| Formula | Space group | Theory | Result | lab value |
|---|---|---|---|---|
| SnGe5Pb2 | R3m | r2SCAN+SOC | formation energy per atom 0.20 eV per atom | - |
| Mg2Ga | P63/mmc | r2SCAN | cell length a 3.189 Å; cell parameter along the c axis 13.91 Å; mass per unit volume 3.207 g/cm³; average nearest-neighbor distance 2.862 Å | Mg2Ga (P-62c): density 3.25 g/cm³ (single crystal, X-ray density) |